Computed values

[rVV10] P2Te3 (space group C2/m): highest zone-center phonon frequency of the computed cell = 268.1 cm⁻¹
[r²SCAN+D4] Cd2ZnSeSTe (space group C2): calculated energy band gap = 1.01 eV
[DFT (PBEsol)] Na2Zn2PAs (space group P-6m2): softest optical mode frequency at q = 0 (negative if unstable) = 52.84 cm⁻¹
[r2SCAN meta-GGA] CaRu2C2 (space group Fddd): bulk resistivity at room temperature = 30.7 micro-ohm cm
[DFT (PBEsol)] Fe2CuAl3 (space group P4/mmm): volume per atom = 11.9 Å³ per atom
[DFT (PBEsol)] Mg3BN3 (space group P4/mmm), +2% biaxial strain in the (001) plane, other dimensions held (remark: doubtful: the gap is so narrow that the bands may be crossed or inverted): calculated energy band gap = 0.08 eV
[r2SCAN meta-GGA] ScInGa2N4 (space group P3m1), pressurized to 4.5 GPa: a = 3.327 angstrom, c = 10.77 angstrom, ρ_calc = 5.714 g/cm³, average distance from each atom to its closest neighbor = 1.989 angstrom, shortest center-to-vertex distance in the Ga coordination polyhedron = 1.924 angstrom, maximum distance from Ga to its first-shell neighbors = 2.006 angstrom
[HSE06 hybrid DFT] MgCdSnS3 (space group P3m1), (11-20) biaxial strain, ε = +0.5%: volume per atom = 21.0 Å³ per atom
[r2SCAN meta-GGA] Ta5NbS6 (space group P-31m): calculated energy band gap = 0.00 eV
[r²SCAN+rVV10] ZrW2S5Se (space group Cm): calculated energy band gap = 0.00 eV
[DFT-LDA] nickel monosilicide (NiSi) (space group Fm-3m): electronic density of states near the Fermi level (within about 0.2 eV) = 0.571 states/eV per atom, avg. Fermi velocity vF = 8.135 10⁵ m/s
[HSE06+D3] tellurium disulfide (TeS2) (space group C2), shear strain of +2.25% between the [001] and [010] directions: softest optical mode frequency at q = 0 (negative if unstable) = 108.4 cm⁻¹